Simulation summary

| Compound | Space group | Case | Theory | Remark | Result |
|---|---|---|---|---|---|
| Ga5AlN6 (gallium aluminum nitride) | Pmm2, no. 25 | substitutional Hg impurity at the Ga site (Hg_Ga) (site 1 of 3), 1 in 20 | PBEsol | - | substitution energy E_sub 5.01 eV |
| Hf2TiSe6 | - | neutral Ti vacancy in a sheet, 36-atom cell | r2SCAN | - | workfunction 6.31 eV |
| Ta4AuC3 (tantalum gold carbide) | P63/mmc, no. 194 | - | PET-OMAD-S (machine-learned potential) | - | elastic constant C44 111.5 GPa; Poisson's ratio (Voigt–Reuss–Hill average) 0.297 |
| Pb4SnS5 | I4/m | (100) surface, 13.9 Å film | PBEsol | - | ionization energy 4.22 eV |
| BaCu2InS4 (barium copper indium sulfide) | I-42m, no. 121 | neutral Ba vacancy defect (v_Ba), 32-atom cell | r2SCAN | - | average nearest-neighbor outward relaxation at the defect site -0.007 Å; maximum host-atom displacement Δr_max 0.113 Å |
| plumboselite (Pb3SeO5) | Cmc21 | - | HSE06 | - | computed band gap 3.58 eV |
| intermetallic ZrTi4Ir | C2/m, no. 12 | - | PBEsol | - | near-Fermi-level density of states (DOS, window half-width ≈ 0.2 eV) 1.226 states/eV per atom; G_VRH 62.29 GPa; Young's modulus (Voigt–Reuss–Hill average) 162.4 GPa; Poisson's ratio (Voigt–Reuss–Hill average) 0.303; longitudinal acoustic velocity (polycrystalline average) 5.292 km s⁻¹; transverse acoustic velocity vT in polycrystalline form 2.811 km s⁻¹ |
| Bi2Sb2S3Te3 | - | neutral Te vacancy defect (v_Te) (6-fold site) in a sheet, 20-atom cell | HSE12 | - | computed widest band gap in the vicinity of the Fermi level 0.738 eV; computed energy of the lowest unoccupied state relative to the highest occupied state 0.308 eV |
| In2GaPAs2 | P1, no. 1 | substitutional S impurity at the P site (S_P), 1 in 6 | PBEsol | doubtful | substitution energy E_sub -0.03 eV |
| Na3ScF6 | P21/c | Ti substituting for Sc, 1 in 4 | r2SCAN | - | substitution energy E_sub 2.34 eV |
| In5Ga3P8 | P1 | Pb substituting for In (site 1 of 5), 1 in 10 | BEEF-vdW | - | computed widest band gap in the vicinity of the Fermi level 0.522 eV; computed energy of the lowest unoccupied state relative to the highest occupied state 0.000 eV |
| NbMo2Si6 | C222 | neutral Si vacancy (next to 4 Mo, 1 Nb and 5 Si), 36-atom cell | HSEsol | - | near-Fermi-level density of states (DOS, window half-width ≈ 0.4 eV) 0.278 states/eV per atom |